AlInCO (space group P3m1) by PBEsol -> formation energy per atom -0.42 eV atom⁻¹
Ca2SnPBr3 (space group P4/mmm) by SCAN -> formation energy per atom -1.54 eV atom⁻¹
VPBr (space group P3m1), ultrathin sheet, number of layers: 1 by LDA (remark: doubtful: it includes the strain energy of another functional's geometry) -> formation energy per atom -0.41 eV atom⁻¹
PaPt3 (space group P63/mmc) by LDA (remark: doubtful: it includes the strain energy of another functional's geometry) -> formation energy per atom -1.00 eV atom⁻¹
Ti3AlN4 (space group P3m1) by PBE (remark: doubtful: it includes the strain energy of another functional's geometry) -> formation energy per atom -1.29 eV atom⁻¹
Al2Ti (space group Fm-3m) by PBEsol -> formation energy per atom 0.28 eV atom⁻¹
ZnSnS3 (space group R3c) by PBE+D3(BJ) -> formation energy per atom -0.53 eV atom⁻¹
TaSe2 (space group P63/mmc) by r2SCAN (remark: doubtful: it includes the strain energy of another functional's geometry) -> formation energy per atom -0.91 eV atom⁻¹
titanium orthosilicate (space group Pmn21) by r2SCAN (remark: doubtful: it includes the strain energy of another functional's geometry) -> formation energy per atom -3.08 eV atom⁻¹
SnPb3O4 (space group I4mm), sheet, 1 layer by rev-vdW-DF2 -> formation energy per atom -1.23 eV atom⁻¹
ordered Mg0.5Hg0.25Zn0.25O (space group Amm2) by revPBE+D3(BJ) (remark: doubtful: it includes the strain energy of another functional's geometry) -> formation energy per atom -1.54 eV atom⁻¹
Na3Ag2Cl5 (space group R-3m) by PET-MAD-S 1.6 (machine-learned potential) -> formation energy per atom -1.52 eV atom⁻¹
YTaCl8 (space group P2) by PBE+D3(BJ) -> formation energy per atom -1.77 eV atom⁻¹
ordered Si0.75Ge0.25O2 (space group P3m1) by SevenNet-0 (machine-learned potential) -> formation energy per atom -2.50 eV atom⁻¹
GaAl3B2AsP5 (space group Cm) by PBE+D3(BJ)+SOC (remark: doubtful: it includes the strain energy of another functional's geometry) -> formation energy per atom -0.31 eV atom⁻¹
Pb2CGe (space group P63mc) by PBE -> formation energy per atom 1.01 eV atom⁻¹
ordered Ga0.8Al0.2P (space group I-4) by PBE+D3 (remark: doubtful: it includes the strain energy of another functional's geometry) -> formation energy per atom -0.48 eV atom⁻¹
gold monoselenide (space group C2/m) by PET-OMAD-S (machine-learned potential) (remark: doubtful: it relaxed to a cell whose proportions differ from the given one's by over 8%) -> formation energy per atom -0.05 eV atom⁻¹; vs experimental value: formation enthalpy -3.9 kJ/mol (β, 298 K)
BYNO (space group Fm-3m) by PBEsol (remark: doubtful: it includes the strain energy of another functional's geometry) -> formation energy per atom -3.19 eV atom⁻¹
Li2TaNbO6 (space group R3) by r2SCAN (remark: doubtful: it includes the strain energy of another functional's geometry) -> formation energy per atom -2.87 eV atom⁻¹
NbMoCN (space group P3m1) by PET-MAD-S 1.6 (machine-learned potential) -> formation energy per atom -0.59 eV atom⁻¹
NbOBrI (space group C2), ultrathin sheet, number of layers: 1 by PBE+D3(BJ) -> formation energy per atom -1.57 eV atom⁻¹
CoNiCu (space group Imm2) by PBE (remark: doubtful: it includes the strain energy of another functional's geometry) -> formation energy per atom 0.11 eV atom⁻¹
Sn3Si2GeO12 (space group P2) by MACE-MPA-0 (machine-learned potential) -> formation energy per atom -2.03 eV atom⁻¹